First-principles data

compound  symmetry  case  functional  result
TiSi2-type RuAl2(010)  -  d_slab = 12.0 Å  MACE-MPA-0 (machine-learned potential)  surface energy per unit area 1.97 J/m2
KCd4P3  R-3m  Ga substituting for Cd (3-fold site), 1 in 16  PET-OMat-S (machine-learned potential)  energy of substitution 0.08 eV
ZrTaMo14  #65  neutral V_Mo defect (site 1 of 6), vs. pure elements, 32 atoms/cell  PET-OMAD-S (machine-learned potential)  defect formation enthalpy ΔH_f 3.48 eV
Mg3Se2S  #6  -  PET-OMAD-S+D3(BJ) (machine-learned potential)  volume 24.1 A^3/atom